r²SCAN gives Ni6SnGe (space group P4/mmm) a states at the Fermi level per eV per atom of its element (Ni 3d) of 0.62, a states at the Fermi level per eV per atom of its element (Sn 5s) of 0.009, a states at the Fermi level per eV per atom of its element (Sn 5p) of 0.061, a states at the Fermi level per eV per atom of its element (Ge 4s) of 0.001 and a states at the Fermi level per eV per atom of its element (Ge 4p) of 0.060.
r²SCAN gives Sc4Au3Ge (space group R-3m) a states at the Fermi level per eV per atom of its element (Sc 3d) of 0.66, a states at the Fermi level per eV per atom of its element (Au 5d) of 0.074, a states at the Fermi level per eV per atom of its element (Ge 4s) of 0.015 and a states at the Fermi level per eV per atom of its element (Ge 4p) of 0.23.